Simulation summary

compound; space group; case; method; remark; result
bond scission step AlH(CH₃)₂* → Al(CH₃)₂* + H* on the Al/Sc-terminated (111) facet of Al₃Sc decorated with Al adatoms at 16.4 nm⁻²; -; 1.16 nm² cell; optB88-vdW//rev-vdW-DF2; "the same calculation in rev-vdW-DF2 missed its lab check on clean surfaces' barriers; the barrier may be too high, as the path starts above the reactants' lowest state; counts from the reactant's rearranged layer"; apparent activation barrier, referenced to the gas-phase reactant -1.14 eV
α-Al₂O₃; R3̄c, no. 167; substitutional ruthenium impurity at the aluminum site; HSE; a further charge may be stable; "upper limit of the stable charge-state range 2 e; lower end of the stable charge-state range -5 e"